When (Li, Hf)-codoped AlN in the rocksalt structure (4.17% and 8.33% of cation sites, respectively) (fully relaxed, single Al42Hf4Li2N48 SQS) is calculated with LDA (remark: not checked against measurements), the a-axis length is 4.078 Å. When layered hexagonal (held flat) AlN with Mg on 25% of the cation sites and Zr on 25% of the cation sites, with the dopants filling adjacent basal planes in turn (Al24Mg12Zr12N48 supercell, zero stress) is calculated with PBEsol (remark: not checked against measurements), the a-axis length is 3.550 Å and the lattice parameter c is 4.261 Å. We ran LDA on layered hexagonal ZnO (flatness imposed) with an Se content of 2.08% on the anion sublattice (Zn48O47Se supercell, zero stress) (remark: not checked against measurements) and found that its a-axis length is 3.383 Å and its lattice parameter c is 4.469 Å. We ran LDA on Hf0.5Zr0.5O2:(Gd,F) in the polar Pca2₁ phase, 12.5% cation-site Gd and 6.25% anion-site F (fully relaxed, single Hf14Zr14Gd4O60F4 SQS) (remark: not checked against measurements) and found that its a-axis length is 5.233 Å, its unit-cell dimension along the b axis is 5.046 Å and its lattice parameter c is 5.078 Å.